| Formula | Space group | System | Method | Result | experiment |
|---|---|---|---|---|---|
| c-hafnium dioxide | - | - | HSE06@PBE | calculated band gap 5.63 eV | HfO2 (phase not stated): band gap = 5.68 eV |
| Ta3MoO8 | Immm | at 20 GPa | PBEsol | volume 10.8 Å³/atom | - |
| Mg5S2Se2Te | R3m | - | PBEsol | electron effective mass 0.21 m_e | - |
| Fe₂SbPSe₆ | - | two-dimensional structure, +6% equibiaxial in-plane strain | PBEsol | mean distance to the nearest neighbour 2.369 Å; height between the outermost atoms 3.090 Å; shortest distance from Sb to its first shell of neighbours 2.544 Å; longest distance from Sb to its first shell of neighbours 2.800 Å | - |